DFT results

With r2SCAN meta-GGA, we obtain for an In atom (bonded to 6 O; 3.58 Å from the defect) at an O vacancy holding two H (charge +2; as one H on metal and a hydroxyl; the missing O was bonded to 3 In and 1 Ga; nearest metals Ga at 2.0 Å, In at 2.1 Å, In at 2.2 Å, In at 2.4 Å and In at 3.6 Å) in amorphous oxide of In and Ga in the atomic ratio 3:1 (remark: such values missed their lab check, which had only other elements; a learned potential made the glass; the sign means little, as η is near 1) an indium-115 quadrupolar coupling C_Q of 214 MHz and an EFG asymmetry parameter η of 0.92.
Calculations on an In atom (neighbours O at 2.07, 2.10, 2.12, 2.14 and 2.19 Å; nearest metal In at 3.14 Å; 2.56 Å from the defect) at interstitial H (charge +1; as a hydroxyl; nearest metals Zn at 2.5 Å, In at 2.6 Å, In at 2.6 Å, In at 3.0 Å and Zn at 3.2 Å) in amorphous oxide of In and Zn in the atomic ratio 5:1 with LAK on r2SCAN geometries (remark: such values missed their lab check, which had only other elements; a learned potential made the glass) yield an indium-115 quadrupolar coupling C_Q of -218 MHz and an EFG asymmetry parameter η of 0.32.